Calculated properties

Compound	Case	Method	Remark	Bader atomic charge q(Si) in the electronic ground state [e]	Bader charge on core-ionised Si, counting the hole's positive charge [e]	ΔN_Bader of the adsorbate (core-hole state minus ground state, overestimates charge transfer)
dehydrated amorphous SiO2 with strained, exposed Si sites and 1.4 free OH/nm²	Si atom (bonded to O and 3 C) of intact adsorbed SiMe3(OEt), adsorbate coverage of 0.69 per nm²	r2SCAN on r2SCAN+rVV10 geometries	one small patch, and a learned potential made the glass; the surface is metastable, as it has a lower form	2.86	2.05	0.08
bare Si(100), with buckled dimers (p(2×2))	Si atom (in H8NSi3; bonded to 3 H and N; Si-N 1.75 Å) of reacted trisilylamine (split into H8NSi3 (on Si) and H (on Si)), coverage 0.85 per nm²	r2SCAN on r2SCAN+rVV10 geometries	other products may be lower	2.73	2.05	0.36